DFT results

We ran r²SCAN on tetragonal PdMg$_3$La$_4$ (P4/mmm) and found that its ε′(633 nm) is -5.1 and its ε″(633 nm) is 17.